[WC] Zr6Ag3Al2In intermetallic (Cmmm, #65) (remark: doubtful: it includes the strain energy of another functional's geometry): Zr2AgAl–Zr2AgIn mixing energy (P4/mmm endmembers as reference) = 8.21 meV per atom